Computed values

hexagonal GaNi2Ca (No. 194); r²SCAN; E_form: -0.4 eV per atom
tetragonal CoLaBaS4 (No. 107); GGA-PBEsol; volume: 22 Å³ per atom
monoclinic YLaAg2Se4 (No. 10); r²SCAN; volume: 25 Å³ per atom
tetragonal CuRh2MgB (No. 123); r²SCAN; ρ: 7.782 g/cm^3; average nearest-neighbor distance ⟨dNN⟩: 2.160 Å; a-axis lattice constant: 4.083 Å; cell length c: 3.897 Å; average distance from the Cu site to its 2 nearest neighbors: 1.948 Å
VCuAl2 (P4/mmm), on the lattice of VPtAl2; r2SCAN-L; electronic DOS in a window of about ±0.2 eV centered on the Fermi energy: 0.413 states/eV per atom; avg. Fermi velocity vF: 3.725 10⁵ m/s
MgHgSe2 (P-4m2); PET-OMAD-S (machine-learned potential); formation energy referenced to the F-43m phases of MgSe and HgSe: 10.50 meV per atom
HgAlSF (P3m1); rVV10 (remark: doubtful); reciprocal of the direction-averaged inverse hole effective mass: 0.706 m_e
In4AlPSb4 (R3m); AM05; volume: 32 Å³ per atom
tetragonal ordered Ge0.25Si0.75C (No. 115), -3% [001] uniaxial strain; PET-OMat-S (machine-learned potential); strain energy Es: 8.951 meV per atom; stress along the uniaxial loading direction (positive for tension): -8.547 GPa
orthorhombic SnGaAg2Sr (No. 44); PET-OMAD-S (machine-learned potential) (remark: without LO-TO splitting); ω_max(Γ): 199 1/cm
TiNb2Cr (P4/mmm); GGA-PBEsol (remark: without LO-TO splitting); ω_max(Γ): 256 1/cm
GaSc3InN5 (Imm2); GGA-PBEsol; volume: 11 Å³ per atom
Au4In3 (I4/mmm); r²SCAN; volume: 20 Å³ per atom
monoclinic SnLi2O3 (No. 15); LDA; E_form: -2.1 eV per atom
monoclinic Pt6CoFe2Hf3 (No. 12); r2SCAN+rVV10; electronic DOS in a window of about ±0.4 eV centered on the Fermi energy: 0.494 states/eV per atom; spin polarisation near the Fermi level: -56.96 %; max. atomic spin moment ms: 2.658 Bohr magnetons
monoclinic Mo2Ti2C3 (No. 12), (001) plane strained biaxially by +2.25%, remaining dimensions unchanged; PET-OMat-S (machine-learned potential); min. optical phonon freq. at Γ (imag. as negative): 181.8 1/cm